First-principles data

Ir atom dissolved interstitially in amorphous Si4O5N2, charge +2, Fermi level at mid-gap, mean over cells' lowest sites by DFT (r2SCAN) (remark: not checked against measurements; a learned potential made the glass) => formation energy in the Ir-rich limit (bulk Ir reference) 6.04 eV, formation energy with μ_Ir set to the energy of an isolated Ir atom -1.06 eV
an extra B atom in amorphous Ti38B25N37, relaxed from the largest voids, mean over sites by DFT (r2SCAN) (remark: not checked against measurements; a learned potential made the glass) => formation energy in the B-rich limit (bulk B reference) 0.37 eV
IrSi (space group Pnma), substitutional vanadium on the silicon site by optB86b-vdW on r2SCAN geometries (remark: not checked against measurements) => dissolution energy of V with elemental bulk V and Si as reference states 1.25 eV
Bi atom dissolved interstitially in amorphous Ru50Zr50, relaxed from the largest voids, mean over sites by RPBE on r2SCAN geometries (remark: not checked against measurements; a learned potential made the glass) => formation energy in the Bi-rich limit (bulk Bi reference) 0.64 eV, insertion energy at the transition state of the easiest hop, with respect to bulk Bi 1.85 eV